Computed values

HSE06-D3(BJ)//r²SCAN+rVV10 predicts that the etch step (*Si)SiHCl2 → *SiH + SiCl2(g) (SiCl2 leaving) on (111)-oriented silicon in which every top surface atom carries one H atom (1.15 nm² supercell) (remark: its k-points omit Γ, so the gap may be too wide) has a lowest unoccupied energy level of the slab relative to vacuum after the reaction step and removal of any gaseous product of -3.42 eV. HSE06-D3(BJ)//r²SCAN+rVV10 gives the etch step *Ga + *NH2 + HF(g) → *Ga-F + NH3(g) (HF turning NH2 into NH3; once the site has reacted with 2 HF) on adsorbate-free GaN(10-10) (0.99 nm² supercell) a lowest unoccupied energy level of the slab relative to vacuum after the reaction step and removal of any gaseous product of -5.53 eV. HSE06-D3(BJ)//r²SCAN+rVV10 predicts that the reaction O-AlMe2* + NH2 → O-AlMe(CH2)* + NH3 (hydrogen abstraction by a radical; following O-H* + AlMe3 → O-AlMe2* + CH4; the grafted Al is bonded to one O and one OH of the surface) on OH-terminated α-cristobalite SiO2(101) with 4.9 OH nm⁻² as single silanols (1.63 nm² surface cell) has a slab LUMO energy relative to vacuum after the reaction step (any gaseous product removed) of -2.92 eV. HSE06-D3(BJ)//r²SCAN+rVV10 gives the etch step (*N)2(*NH)Si(SH) + H2O(g) → (*N)2(*NH)Si(OH) + H2S(g) (H2O replacing SH) on β-Si3N4(0001) with 6.0 NH2 and 6.0 NH per nm² (1.50 nm² cell) a lowest unoccupied energy level of the slab relative to vacuum after the reaction step and removal of any gaseous product of -0.69 eV. r²SCAN+rVV10 predicts that the etch step (*Ge)3GeH + HF(g) + H2O(g) → (*Ge)2GeHF + *GeH + H2O(g) (HF breaking the Ge-Ge back bond, with H2O as the proton's relay) on Ge(111), with one H on each top Ge atom (1.25 nm² cell) (remark: its k-points omit Γ, so the gap may be too wide) has a lowest unoccupied energy level of the slab relative to vacuum after the reaction step and removal of any gaseous product of -3.39 eV. r²SCAN+rVV10 gives the reaction H(g) + SiH2Cl* → SiH2* + HCl(g) (abstraction by a radical) at a surface C atom on 4H-SiC(000-1) slab with the remaining surface sites capped by H atoms (H on an adjacent C atom, 0.98 nm² surface cell) (remark: its k-points omit Γ, so the gap may be too wide) a slab LUMO energy relative to vacuum after the reaction step (any gaseous product removed) of -2.54 eV. HSE06-D3(BJ)//r²SCAN+rVV10 predicts that the etch step (*Ge)(*GeH)(*Si)Si(OH) + H2O(g) + H2O(g) → (*Ge)(*GeH)Si(OH)2 + *SiH + H2O(g) (H2O breaking the Si-Si back bond, with a second H2O as the proton's relay) on (2×1) Si0.5Ge0.5(100) with one hydrogen atom chemisorbed on each atom of the surface dimers (initial d(Si–O) = 1.66 Å, d(Si–Si) = 2.36 Å, d(Si–Ge) = 2.41 and 2.47 Å at the reacting Si, 2.36 Å bond cleaved, 1.22 nm² supercell) (remark: its k-points omit Γ, so the gap may be too wide; one random arrangement of the alloy) has a lowest unoccupied energy level of the slab relative to vacuum after the reaction step and removal of any gaseous product of -3.03 eV.